{"formula": "V3GaC2", "sg": "P63/mmc", "case": "Ge substituting for Ga, 1 in 8", "xc": "GGA-PBEsol", "ΔE_sub [eV]": 0.14}
{"formula": "Se4 Te2 Zr3", "case": "atomically thin sheet", "xc": "HISS", "calculated max. energy gap near E_F [eV]": 0.879, "calculated ε(lowest unoccupied) − ε(highest occupied) [eV]": 0.879}
{"formula": "Ni3Si", "sg": "Pm-3m", "case": "(311) surface, 7.3 Å film", "xc": "r2SCAN+rVV10", "electron work function [eV]": 4.76}
{"formula": "MoPt2SiGe2", "sg": "Pmc21", "case": "(010) surface, 9.3 Å film", "xc": "HISS", "remark": "doubtful: it includes the strain energy of another functional's geometry", "surface energy [J m⁻²]": 2.75}